## PdNa2Br6 (R-3)
rev-vdW-DF2 results
lowest Γ-point phonon frequency excluding acoustic modes (imaginary reported as negative): 42.60 cm^-1

## Ti3MoGa2 (Cmmm)
DFT (PBEsol) results
lowest Γ-point phonon frequency excluding acoustic modes (imaginary reported as negative): 99.46 cm^-1

## C28H24N2O4S4 (P-1), at 2 GPa
PET-MAD-S 1.6+D3(BJ) (machine-learned potential) results
lowest Γ-point phonon frequency excluding acoustic modes (imaginary reported as negative): 56.95 cm^-1

## NiV4InSe8 (F-43m)
r2SCAN meta-GGA results
remark: doubtful
lowest Γ-point phonon frequency excluding acoustic modes (imaginary reported as negative): -108.0 cm^-1

## PtLaBa (P4/nmm)
r2SCAN meta-GGA results
lowest Γ-point phonon frequency excluding acoustic modes (imaginary reported as negative): 20.23 cm^-1

## InAg4Ba2Ge3 (P-4m2)
PET-OMAD-S (machine-learned potential) results
lowest Γ-point phonon frequency excluding acoustic modes (imaginary reported as negative): 44.19 cm^-1

## Al5CuFeLa (Imm2)
HSE06 hybrid DFT results
lowest Γ-point phonon frequency excluding acoustic modes (imaginary reported as negative): 102.3 cm^-1

## Co2Au2In3Sb3 (P3m1)
PET-OMat-S (machine-learned potential) results
lowest Γ-point phonon frequency excluding acoustic modes (imaginary reported as negative): 35.37 cm^-1

## CaYAg2Sn2 (P-3m1)
HSE06 hybrid DFT results
lowest Γ-point phonon frequency excluding acoustic modes (imaginary reported as negative): -50.55 cm^-1

## YPtSn (F-43m)
r2SCAN meta-GGA results
lowest Γ-point phonon frequency excluding acoustic modes (imaginary reported as negative): 105.0 cm^-1

## Ta3Nb3Pt2 (Pmm2)
DFT (PBEsol) results
lowest Γ-point phonon frequency excluding acoustic modes (imaginary reported as negative): 65.92 cm^-1

## Al4NiRh3 (P4/mmm)
DFT (PBEsol) results
lowest Γ-point phonon frequency excluding acoustic modes (imaginary reported as negative): 97.75 cm^-1

## Cu3Au5 (I4mm)
DFT (PBEsol) results
lowest Γ-point phonon frequency excluding acoustic modes (imaginary reported as negative): 60.06 cm^-1

## CH2ClI (Pna21), at 4 GPa
rVV10 results
lowest Γ-point phonon frequency excluding acoustic modes (imaginary reported as negative): 20.53 cm^-1

## ordered Ti0.75Zr0.25Ru (C2/m)
MACE-MPA-0 (machine-learned potential) results
lowest Γ-point phonon frequency excluding acoustic modes (imaginary reported as negative): 97.42 cm^-1

## ZrPt6Al (P4/mmm)
EAM (force field) results
lowest Γ-point phonon frequency excluding acoustic modes (imaginary reported as negative): 55.21 cm^-1

## Au2CoMgB (P4/mmm)
DFT (PBEsol) results
lowest Γ-point phonon frequency excluding acoustic modes (imaginary reported as negative): -55.71 cm^-1

## ordered In0.2Sc0.8N (I4/m)
PET-MAD-S 1.6 (machine-learned potential) results
lowest Γ-point phonon frequency excluding acoustic modes (imaginary reported as negative): 174.3 cm^-1

## Co2BiAsS2 (P21)
PET-OMat-S (machine-learned potential) results
lowest Γ-point phonon frequency excluding acoustic modes (imaginary reported as negative): 90.18 cm^-1

## AgLa4Se7 (C2/m)
SevenNet-0 (machine-learned potential) results
lowest Γ-point phonon frequency excluding acoustic modes (imaginary reported as negative): 12.65 cm^-1

## Ti4N2O5 (I4cm)
DFT (PBEsol) results
lowest Γ-point phonon frequency excluding acoustic modes (imaginary reported as negative): 98.41 cm^-1
ε∞ (isotropic average): 9.748
directionally averaged long-wavelength refractive index: 3.122

## SnCdSi2O7 (C2)
MACE-MPA-0 (machine-learned potential) results
lowest Γ-point phonon frequency excluding acoustic modes (imaginary reported as negative): 46.74 cm^-1

## CuYSe2 (C2/m)
DFT (PBEsol) results
lowest Γ-point phonon frequency excluding acoustic modes (imaginary reported as negative): 71.25 cm^-1

## Pb3SiO5 (I4/mcm)
MACE-MPA-0 (machine-learned potential) results
lowest Γ-point phonon frequency excluding acoustic modes (imaginary reported as negative): -153.9 cm^-1

## FeAl2B2 (P4/mbm)
SevenNet-0 (machine-learned potential) results
lowest Γ-point phonon frequency excluding acoustic modes (imaginary reported as negative): 163.2 cm^-1

## ThS2 (P4/nmm)
PET-OMat-S (machine-learned potential) results
lowest Γ-point phonon frequency excluding acoustic modes (imaginary reported as negative): 46.90 cm^-1

## NaMn3O6 (C2/m)
CHGNet 0.3.0 (machine-learned potential) results
lowest Γ-point phonon frequency excluding acoustic modes (imaginary reported as negative): 56.05 cm^-1

## Cu2Sr2SiGe5 (Amm2)
MACE-MPA-0 (machine-learned potential) results
lowest Γ-point phonon frequency excluding acoustic modes (imaginary reported as negative): 63.92 cm^-1

## Cd2Si2Sb3P (C2)
PET-MAD-S 1.6 (machine-learned potential) results
lowest Γ-point phonon frequency excluding acoustic modes (imaginary reported as negative): 43.34 cm^-1

## C6H8In2O4 (P-1)
rVV10 results
lowest Γ-point phonon frequency excluding acoustic modes (imaginary reported as negative): 54.02 cm^-1

## Ba2Sr2SiGeS8 (Pm)
PET-OMAD-S+D3(BJ) (machine-learned potential) results
lowest Γ-point phonon frequency excluding acoustic modes (imaginary reported as negative): 24.34 cm^-1

## HfLa3N2 (I4/mmm)
PET-OMat-S (machine-learned potential) results
lowest Γ-point phonon frequency excluding acoustic modes (imaginary reported as negative): 81.84 cm^-1